An O atom (in C7H12HfNO2; bonded to H, O and Hf; donating an H bond to O) of the adsorbed product of the step O-Hf(C5H5)(NMe2)2* + H2O2 → O-Hf(C5H5)(NMe2)(OOH)* + HNMe2 (earlier: HfCp(NMe2)3 binds at O-H and loses NMe2 as HNMe2) on α-cristobalite SiO2(101) with 4.9 Q³ silanols/nm² (coverage 0.61 per nm²) was studied in r2SCAN ΔSCF on r2SCAN+rVV10 geometries (remark: its lab check passed, but had no case like this; the product may have lower forms; less sure, as electrons probably drifted into a level that the hole pulls down), where its binding energy Eb of the oxygen 1s level with respect to the vacuum level of the surface without adsorbates (calibrated to one measured line) equals 538.87 eV, its O 1s relative binding energy (substrate line set to zero) equals 0.89 eV and its final-state (screening) contribution to the O 1s binding energy shift from the substrate line equals -0.59 eV.

Within HSE06 ΔSCF on r2SCAN+rVV10 geometries, an O atom (bonded to Mo) of intact adsorbed MoOCl4 on amorphous HfO2 with 6.7 OH per nm² (coverage 0.84 per nm²) (remark: its lab check passed, but had no case like this; one small patch, and a learned potential made the glass; at best metastable, as a reacted form is lower; a bond of the surface opens; less sure, as electrons probably drifted into a level that the hole pulls down) is found to have a binding energy Eb of the oxygen 1s level with respect to the vacuum level of the surface without adsorbates (calibrated to one measured line) of 536.45 eV and an O 1s relative binding energy (substrate line set to zero) of 2.10 eV.

A surface O atom (bonded to 2 Al, and to Al of the adsorbate; accepting an H bond from O; 0.1 Å above the adsorbate-free surface's top heavy atom) beside the adsorbed product of the step O-H* + AlEt3 → O-AlEt2* + C2H6 on hydroxylated α-Al2O3(0001), with 15.3 bridging OH per nm² (coverage 0.73 per nm²) was studied in r2SCAN ΔSCF on r2SCAN+rVV10 geometries (remark: its lab check passed, but had no case like this; the product may have lower forms), where its binding energy Eb of the oxygen 1s level with respect to the vacuum level of the surface without adsorbates (calibrated to one measured line) equals 534.05 eV, its O 1s relative binding energy (substrate line set to zero) equals -0.19 eV, its ΔBE_initial(O 1s) vs. substrate peak equals -0.45 eV and its final-state (screening) contribution to the O 1s binding energy shift from the substrate line equals 0.26 eV.